Calculated properties

Task: estimate the r2SCAN result for LiLa$_2$RuO$_6$ (space group R$\bar{3}$, No. 148).
Answer: crystallographic density D$_x$ 6.63 g/cm^3, E$_{compound}$ − E$_{competing}$ phases 9 meV atom⁻¹ and cohesive energy 5.98 eV per atom

Measurements on Sr(N3)2 (Fddd) find a density of 2.73 g/cm³.
Q: What does r2SCAN give for strontium azide (Sr(N$_3$)$_2$) (space group Fddd, No. 70)?
A: The crystallographic density D$_x$ is 2.73 g/cm^3, the E$_{compound}$ − E$_{competing}$ phases is 44 meV atom⁻¹ and the cohesive energy is 4.59 eV per atom.

Q: What does r2SCAN+rVV10 give for HgCdSe$_2$ (space group I$\bar{4}$2d, No. 122)?
A: The crystallographic density D$_x$ is 6.81 g/cm^3, the E$_{compound}$ − E$_{competing}$ phases is 17 meV atom⁻¹ and the cohesive energy is 2.34 eV per atom.

Q: What does r2SCAN give for iron monoaluminide (FeAl) (space group P4/mmm, No. 123)?
A: The magnetization M is 0.00 μB per atom.